First-principles data

* free-standing ZrO2 slab (parent phase: tetragonal P42/nmc, orientation: (100), cation layers: 8), indexed on a 3.6 × 3.6 × 5.2 Å cell, with 1 × (O replaced by 2 F) on each face per 37 Å² cell: r2SCAN+rVV10 (remark: not checked against measurements; it may have no barrier to the lower form; only metastable) cation layer 1–2 spacing change vs. bulk (layer 1 at surface, avg. of both sides) -17.2 %, cation layer 2–3 spacing change vs. bulk (layer 1 at surface, avg. of both sides) 12.2 %, cation layer 3–4 spacing change vs. bulk (layer 1 at surface, avg. of both sides) -6.8 %, cation layer 4–5 spacing change vs. bulk (layer 1 at surface, avg. of both sides) 6.6 %
* an O vacancy with added S near the interface of amorphous Al2O3 on amorphous InGaZnO4, 0.2 Å into the amorphous InGaZnO4 from interface 1: hybrid DFT (HSE06) (remark: one site in one model; the glass itself may hold the carrier; includes a wider rearrangement of the stack; this method missed its lab check) (+4/+2) charge transition level above the VBM of amorphous InGaZnO4 2.18 eV
* sinoite (disilicon dinitride oxide), complex formed by antisite nitrogen on the oxygen sublattice and the hydrogen interstitial, charge +1, spin 1/2, about Cs symmetry, nucleus: N with 3 Si at 1.70 to 1.74 Å, 2.7 Å from the atom with the most spin, mean of 2 alike: DD-PBE0 on HSE06 geometries ¹⁴N isotropic hyperfine coupling constant 8.52 MHz, ¹⁴N dipolar HFCC A_dip (A∥ = A_iso + 2A_dip) 6.25 MHz, ¹⁴N nuclear quadrupole coupling constant -1.52 MHz, spin density integrated over the atom's Voronoi cell 0.111 electrons
* added hydrogen atom in amorphous WN, in one cell, at the highest saddle of the easiest endless path, with nearby atoms N 1.42, W 1.83, W 2.03 Å away: DFT (r2SCAN) (remark: a learned potential made the glass) imaginary vibrational frequency of H in the fixed host (lowest of three modes) 1024 cm⁻¹, vibrational wavenumber of H in the frozen host (intermediate of three modes) 649 1/cm, vibration frequency of the stiffest of the three hydrogen modes in a static host 1606 1/cm
* a-HfO2 slab with 6.7 surface OH per nm², reaction SiMe2(tBu)(NMe2) → SiMe2(tBu)* + NMe2* (with further changes of bonds; SiMe2(tBu)(NMe2) = (tert-butyl)(dimethylamino)dimethylsilane), 1.19 nm² cell: HSE06-D3(BJ)//r2SCAN+rVV10 (remark: not checked against measurements; one patch of a glass that a learned potential made; other bonds change too) reaction energy from the separated reactants to the adsorbed products -2.42 eV
* HgCd2 in No. 139, r2SCAN structure: LAK ρ₀λ product along a (constant mean free path approximation) 11.1 ×10⁻¹⁶ Ω m², resistivity–mean free path product for transport along c, constant-λ approximation 11.1 ×10⁻¹⁶ Ω m², ρ×λ figure of merit (constant mean free path, from the isotropic average of the conductivity tensor) 11.1 ×10⁻¹⁶ Ω m²
* Cu (111), bare, reaction Ru(EtCp)2 → Ru(EtCp)* + EtCp* (Ru(EtCp)2 = bis(ethylcyclopentadienyl)ruthenium) at a full inhibitor layer of 3-hexyne (bound by hexyne → C6H9* + ½ H2; 2.7 per nm²), 1.48 nm² cell, gas at 10 Pa: transition-state theory on r2SCAN+rVV10 (remark: not checked against measurements; a surface atom is drawn up, over an unknown barrier; from a constrained structure, not a true saddle; with estimated vibrations) log10 of the forward prefactor in s⁻¹ at 250 °C, with the adsorbed state as the initial state 13.9, log10 of the first-order rate constant for reaction of the adsorbed species, in s⁻¹, at 250 °C -23.5
* clean MgO(100) slab, surface Mg atom (bonded to 5 O, and to O of the adsorbate; level with the adsorbate-free surface's top heavy atom) beside intact adsorbed H2O, coverage 0.71 per nm²: HSE06 ΔSCF on r2SCAN+rVV10 geometries Mg 2p3/2 chemical shift referenced to the substrate's own Mg 2p3/2 line 0.65 eV
* amorphous indium gallium zinc oxide with an atomic ratio of In:Ga:Zn = 3:1:1, O atom (of those within 4 Å) whose 1s level changes most at an O vacancy holding two H (charge 0): DFT (r2SCAN) (remark: such values missed their lab check; a learned potential made the glass) mean abs(C_Q) of ¹⁷O over 4 sites 4.20 MHz, unsigned ¹⁷O QCC (C_Q), min. over 4 sites 2.74 MHz, highest absolute value of C_Q(¹⁷O) across 4 sites 5.72 MHz, spread (1 s.d.) in the absolute value of the nuclear quadrupole coupling constant C_Q of ¹⁷O among 4 sites 1.47 MHz
* zinc-blende gallium(III) phosphide in No. 216, arsenic on the gallium site, charge +2, no free-carrier scattering, 1e20 defects/cm³: PBEsol (partly with r2SCAN force constants) + T-matrix and Boltzmann transport (remark: the same calculation in r2SCAN missed its lab check on dopants that give free carriers; the defect's scattering is probably a little low) relative lowering of the 300 K lattice thermal conductivity 24 %, increase in thermal resistivity at 300 K 3.3 m K/kW
* sapphire (aluminium oxide), complex formed by gallium on the aluminum site and an oxygen monovacancy, charge 0, atom: Ga with 4 O at 1.96 to 2.23 Å, part of the defect: PBEsol ΔSCF on r2SCAN geometries (remark: such values missed their lab check, which had only other elements) Ga 2p core-level binding energy shift relative to substitutional Ga on the Al site in charge state 0 -0.43 eV
* a-SiO2 slab with 4.1 surface OH per nm², reaction O-H* + Hf(NMe2)4 → O-Hf(NMe2)3* + HNMe2 (Hf(NMe2)4 = tetrakis(dimethylamido)hafnium) at a full inhibitor layer of methanesulfonic acid (bound by MeSO3H + OH* → CH3SO3* + H2O; 3.4 per nm²), 1.45 nm² cell, gas at 10 Pa: transition-state theory on ωB97M-V//r2SCAN+rVV10 (remark: not checked against measurements; from a constrained structure, not a true saddle; one patch of a glass that a learned potential made; the slab has a lower form; with estimated vibrations) log10 of the first-order rate constant for reaction of the adsorbed species, in s⁻¹, at 250 °C -1.8
* 4H-carborundum, fluorine on the carbon site, 4H polytype, charge -1, on the C site with 4 Si at 1.88 to 1.90 Å, atom: Si with 3 C at 1.85 Å and 3 Si at 2.50 to 2.52 Å, 2.5 Å from the defect: PBEsol ΔSCF on r2SCAN geometries (remark: such values missed their lab check; the frozen core may make Si's shifts 10 to 20% too large) silicon 2p core-electron binding energy minus its value at the same site in the defect-free lattice -1.35 eV, Si 2p BE shift referenced to the mean over Si sites in the pristine host -1.32 eV
* C in Fd-3m, interstitial C next to interstitial C, in its lowest form at each charge: hybrid DFT (HSE06) minimum principal component of the elastic dipole tensor, charge state -1, Fermi level at the valence band maximum (positive for expansion) 31.9 eV, middle eigenvalue of the elastic dipole tensor, charge state -1, EF at the valence band maximum (positive for lattice expansion) 59.5 eV, largest elastic dipole eigenvalue at charge -1, Fermi energy at the valence-band maximum (positive if the lattice expands) 90.8 eV
* AlN (wurtzite), Mg content 12.5% and Sn content 12.5% of cation sites, stress-free, one quasi-random Al36Mg6Sn6N48 cell: r2SCAN+rVV10 (remark: this method missed its lab check) piezoelectric coupling coefficient kt^2 8.5 %
* hexagonal SiC (4H, P6₃mc) with 3.0×10²¹ Al atoms/cm³ occupying 6.25% of the Si positions, periodic array of neutral dopants, site beside 4 C (hexagonal), at the undoped r2SCAN lattice, site symmetry 3m, no spin-orbit coupling: HSE06 on r2SCAN geometries (remark: this method missed its lab check; another form is close in energy, and other methods may prefer it) theoretical shift in bandgap energy from the undoped to the doped crystal (host-like band edges) -0.219 eV
* amorphous Si3N4 with surface densities of 4.3 NH2 and 4.3 NH per nm², reaction [C5H7O2]* + Hf(NMe2)4 → NMe2* + [C5H7O2]Hf(NMe2)3 (Hf(NMe2)4 = tetrakis(dimethylamido)hafnium) at a full inhibitor layer of acetylacetone (enol) (bound by Hacac + NH2* → C5H7O2* + NH3; 3.4 per nm²), less one molecule per cell,, 1.16 nm² cell, gas at 10 Pa: transition-state theory on optB88-vdW//r2SCAN+rVV10 (remark: not checked against measurements; from a constrained structure, not a true saddle; its edge-sharing tetrahedra may be unusually reactive; one patch of a glass that a learned potential made; the final products' energy is unknown; the slab has a lower form; with estimated vibrations) base-10 logarithm of the per-site net rate in s⁻¹ at 150 °C, assuming no competing reactions -40.5, base-10 logarithm of the per-site net rate in s⁻¹ at 250 °C, assuming no competing reactions -34.1, base-10 logarithm of the per-site net rate in s⁻¹ at 350 °C, assuming no competing reactions -29.7
* amorphous InGaZnO4, O atom (bonded to 2 In and 1 Ga; 1.43 Å from the defect) at interstitial H (charge +1; as a hydroxyl; nearest metals Ga at 2.3 Å, In at 2.7 Å, In at 2.8 Å, Ga at 2.8 Å and In at 3.0 Å): DFT (r2SCAN) (remark: not checked against measurements; a learned potential made the glass; without the cell's charged background, about 0.2 eV higher per unit of positive charge; with the core hole its sign may differ) O 1s BE shift (initial state only) vs. mean O BE of the defect-free film 0.32 eV, initial-state oxygen 1s core-electron binding energy minus that of the same atom without the defect 0.52 eV
* atomic C on the stepped Ir(211) surface, 1.4 C atoms/nm², most stable site: r2SCAN+rVV10 on rescaled rev-vdW-DF2 geometries (remark: the same calculation in rev-vdW-DF2 missed its lab check on pure metals) adsorption energy of carbon with respect to gaseous CH4 less 2 H2 (negative values are exothermic) 1.32 eV
* an O vacancy near the interface of SiO2 on Si0.75Ge0.25(110) strained to Si, 0.9 Å into the amorphous SiO2 from interface 2, at a site bonded to 2 Si, Fermi level at the VBM of Si0.75Ge0.25, against O2 molecules: hybrid DFT (HSE06) (remark: one site in one model; not checked against measurements) E_form(q = 0) 5.10 eV
* amorphous indium gallium zinc oxide with an atomic ratio of In:Ga:Zn = 3:2:1, In atom (neighbours O at 2.12, 2.14, 2.16, 2.16 and 2.43 Å; nearest metal Ga at 3.06 Å; 2.77 Å from the defect) at an O vacancy holding one H (charge 0; as H on metal; the missing O was bonded to 1 In, 1 Ga and 1 Zn; nearest metals Ga at 1.9 Å, In at 2.0 Å, Zn at 2.3 Å, In at 2.8 Å and Ga at 3.0 Å): DFT (r2SCAN) (remark: not checked against measurements; a learned potential made the glass; it may ionize in a larger cell; this method's Ga and In couplings were 30 to 70% too small in two measured radicals; the isotropic part lacks core polarization; this form is never the stable one in HSE06) ¹¹⁵In hyperfine tensor average (Axx + Ayy + Azz)/3 894 MHz, principal ¹¹⁵In hyperfine coupling constant of least magnitude 869 MHz, intermediate-magnitude principal value of the ¹¹⁵In hyperfine tensor 873 MHz, ¹¹⁵In hyperfine interaction along the principal axis of strongest coupling 941 MHz
* gaseous GeHBr2, name: dibromogermyl radical: ωB97M-V without VV10//ωB97X-D3(BJ) (remark: not checked against measurements) rotationally averaged electronic polarisability in the static limit 11.7 Å³
* aqueous Ge(GeH3)F2-H + HF2⁻ reaction (Ge–H scission in a cluster model of Ge), 3 further explicit waters, etchant at 1 mol/L, associative path: ωB97M-V/SMD//B3LYP-D4 (remark: this method missed its lab check; ωB97M-V's barriers for Ge and SiGe are far above those from measured etch rates) in vacuo electronic energy contribution to the free energy of activation at 25 °C 6.0 kJ/mol, solvation contribution to the Gibbs free energy of activation (implicit solvent, 25 °C) 41.9 kJ/mol, ΔZPVE term in ΔG‡ (25 °C) 3.7 kJ/mol, thermal enthalpy correction to ΔG‡ (excluding ZPE) at 25 °C -0.9 kJ/mol, −TΔS contribution to ΔG‡ at 25 °C 57.7 kJ/mol
* Al3Ti(110)-Al surface carrying an atomic Ti adlayer, 1.4 nm² cell: r2SCAN+rVV10//rev-vdW-DF2 (remark: not checked against measurements; lies above a mixture of thinner and denser layers in rev-vdW-DF2; may include the slab's own magnetism) adsorbate formation energy averaged over the layer, 5.7 nm⁻², taking Ti(s) as the zero of energy for Ti 0.37 eV, adsorbate formation energy averaged over the layer, 8.6 nm⁻², taking Ti(s) as the zero of energy for Ti 0.34 eV